Calculations on a bilayer of WSSe (Se-W-S from the bottom) on MoSe2 with its upper layer shifted 5/12 of the cell's long diagonal from AbA AbA stacking (sites lettered from the bottom, anions in capitals, strained to a common lattice, AbA BcB is at 1/3) with r2SCAN+rVV10 (remark: not checked against measurements) yield an energy relative to AbA BcB stacking of 7.55 meV per unit cell, an interlayer distance between facing atomic planes of 3.357 Å and an electrostatic potential jump from the vacuum below to the vacuum above of -699.1 mV. Calculations on a bilayer of H-MoSTe (Te-Mo-S from the bottom) on WSe2 in AbA AbA stacking (sites labeled bottom to top, uppercase for anions and lowercase for cations, strained to the same lattice parameter) with rev-vdW-DF2 (remark: not checked against measurements; sensitive to the choice of valence shells) yield an energy relative to AbA BcB stacking of 66.87 meV per unit cell and an interlayer distance between facing atomic planes of 3.968 Å. With rev-vdW-DF2, we obtain for a parallel bilayer of trigonal prismatic WS2 with metal over metal and anion over anion (under -4% biaxial strain, stacking listed bottom to top, anions in uppercase) (remark: not checked against measurements; sensitive to the choice of valence shells) an energy relative to AbA BcB stacking of 58.86 meV per unit cell and an interlayer distance between facing atomic planes of 3.639 Å. With optB86b-vdW, we obtain for a parallel bilayer of MoS2 in AbA AbA stacking (at +4% biaxial strain, sites lettered from the bottom, anions in capitals) (remark: not checked against measurements; sensitive to the choice of valence shells) an energy relative to AbA BcB stacking of 80.48 meV per unit cell and an interlayer distance between facing atomic planes of 3.638 Å. Calculations on a bilayer of WSSe (S-W-Se from the bottom) on MoSSe (Se-Mo-S from the bottom) midway between AbA BcB and AbA CaC stacking (sites labeled bottom to top, uppercase for anions and lowercase for cations, strained to the same lattice parameter) with LDA (remark: not checked against measurements) yield an energy relative to AbA BcB stacking of 19.23 meV per unit cell, an interlayer distance between facing atomic planes of 3.010 Å and an electrostatic potential jump from the vacuum below to the vacuum above of 20.3 mV. With rev-vdW-DF2, we obtain for a bilayer of WSSe (S-W-Se from the bottom) in AbA CaC stacking (stacking order: bottom → top, anions: uppercase) (remark: not checked against measurements; sensitive to the choice of valence shells) an energy relative to AbA BcB stacking of 7.51 meV per unit cell and an interlayer distance between facing atomic planes of 3.139 Å. With LDA, we obtain for a parallel bilayer of H-MoTe2 in AbA AbA stacking (under -4% biaxial strain, stacking listed bottom to top, anions in uppercase) (remark: not checked against measurements) an energy relative to AbA BcB stacking of 72.08 meV per unit cell and an interlayer distance between facing atomic planes of 4.210 Å.